{"compound": "ordered ZnS0.8Te0.2", "space_group": "R3m, rhombohedral", "method": "PBE+D3(BJ)", "calculated band gap [eV]": 0.2}
{"compound": "1T-HfSe2", "space_group": "P-3m1", "experiment": "band gap = 1.13 eV (CdI2 type, indirect, optical absorption)", "method": "DFT-HSE06", "calculated band gap [eV]": 1.0}
{"compound": "MoB2", "space_group": "P63/mmc, hexagonal", "experiment": "MoB2 (hexagonal, P6/mmm): band gap = 0 eV (metallic, no gap)", "method": "rSCAN", "calculated band gap [eV]": 0.0}
{"compound": "α-CuInSe2", "system": "+1% strain applied along the [001] axis", "experiment": "unstrained CuInSe2 (chalcopyrite, I-42d): band gap = 1.04 eV", "method": "PBE+D3", "calculated band gap [eV]": 0.0}
{"compound": "ordered Sn0.5Ge0.25Si0.25O2", "space_group": "P2/m, monoclinic", "method": "HSE06@PBE", "calculated band gap [eV]": 3.3}
{"compound": "ordered W0.5Mo0.5O2", "space_group": "P-6m2, hexagonal", "system": "under biaxial strain of -2% in the (0001) plane", "method": "PBE+D3(BJ)", "calculated band gap [eV]": 0.9}
{"compound": "MoSi3C4", "space_group": "P3m1, trigonal", "method": "DFT (LDA)", "calculated band gap [eV]": 0.0}
{"compound": "ordered Ag3OCl0.5I0.5", "space_group": "P4/mmm, tetragonal", "system": "using the Na6O2ClI cell parameters", "method": "DFT-r2SCAN", "calculated band gap [eV]": 0.0}
{"compound": "W2MoSi6", "space_group": "C222", "system": "+1% biaxial strain in the (001) plane", "method": "PBEsol+SOC", "calculated band gap [eV]": 0.0}
{"compound": "ordered Mg0.5Zn0.5Te", "space_group": "P3m1, trigonal", "method": "PBE0", "calculated band gap [eV]": 2.9}
{"compound": "SrHfO3", "space_group": "R3m, rhombohedral", "experiment": "SrHfO3 (cubic perovskite, Pm-3m): band gap = 6.1 eV", "method": "SCAN", "calculated band gap [eV]": 4.4}
{"compound": "BaPbTiSnO6", "space_group": "Ama2, orthorhombic", "method": "DFT-PBE", "calculated band gap [eV]": 2.8}
{"compound": "WReS4", "system": "sheet", "method": "PBE+rVV10L", "calculated band gap [eV]": 0.0}
{"compound": "GeSn5", "space_group": "P3m1", "system": "-4.5% uniaxial strain along [0001]", "method": "DFT-PBEsol", "calculated band gap [eV]": 0.0}
{"compound": "SnSi4Ge5", "space_group": "I-4", "system": "-1% uniaxial strain along [001]", "method": "optB86b-vdW", "calculated band gap [eV]": 0.4}
{"compound": "ordered Hf0.75Zr0.25SeTe", "system": "nanosheet, -1.5% in-plane biaxial strain", "method": "DFT-PBEsol", "calculated band gap [eV]": 0.0}
{"compound": "B1 PbSe", "system": "initialized in the R3m phase", "experiment": "band gap = 0.27 eV (halite)", "method": "r2SCAN+rVV10+SOC", "calculated band gap [eV]": 0.0}
{"compound": "dolomite-type SrB2SnO6", "method": "LAK", "calculated band gap [eV]": 4.7}
{"compound": "MnFeCo3Ni3", "space_group": "R-3m", "method": "WC", "calculated band gap [eV]": 0.0}
{"compound": "InBN2", "space_group": "Amm2, orthorhombic", "method": "DFT-r2SCAN", "calculated band gap [eV]": 0.0}
{"compound": "BaCu2O2", "space_group": "I41/amd, tetragonal", "method": "SCAN", "calculated band gap [eV]": 1.7}
{"compound": "MnNb2O6", "space_group": "P42/mnm", "system": "on the lattice of MgNb2O6", "method": "DFT-PBEsol", "calculated band gap [eV]": 0.3}
{"compound": "ordered Si0.5Ge0.25Sn0.25", "space_group": "P3m1, trigonal", "method": "DFT-HSE06", "calculated band gap [eV]": 0.2}
{"compound": "MgS", "space_group": "P63mc", "system": "+3% biaxial strain in the (0001) plane, other dimensions held", "method": "HSE06@PBE", "calculated band gap [eV]": 4.1}